Calculated properties

- bare TiN(100) surface, reaction [C4H9S]* + Zr(NMe2)4 → NMe2* + [C4H9S]Zr(NMe2)3 (Zr(NMe2)4 = tetrakis(dimethylamido)zirconium) at a full inhibitor layer of butanethiol (bound by BuSH → C4H9S* + ½ H2; 5.6 per nm²), supercell area 1.78 nm², p_gas = 10 Pa: transition-state theory on r²SCAN+rVV10 (remark: not checked against measurements; from a constrained structure, not a true saddle; the reference layer relaxed to a lower form; with estimated vibrations) log10 of the attempt frequency for reaction from the adsorbed state in s⁻¹ at 250 °C 7.4, log10 of the forward rate constant from the adsorbed state (s⁻¹) at 250 °C -51.1
- a-SiO₂ with a surface OH coverage of 4.1 per nm², reaction O-H* + HfCp2Cl2 → O-Hf(C5H5)2Cl* + HCl (HfCp2Cl2 = dichlorobis(cyclopentadienyl)hafnium) at a full inhibitor layer of (dimethylamino)trimethylsilane (bound by SiMe3(NMe2) + H* → SiC3H9* + C2H7N; 2.8 per nm²), supercell area 1.45 nm², p_gas = 10 Pa: transition-state theory on r²SCAN+rVV10 (remark: not checked against measurements; a higher saddle may lie on the way; one patch of a glass that a learned potential made; the slab has a lower form; with estimated vibrations) log10 of the attempt frequency for reaction from the adsorbed state in s⁻¹ at 250 °C 10.6, log10 of the forward rate constant from the adsorbed state (s⁻¹) at 250 °C -19.2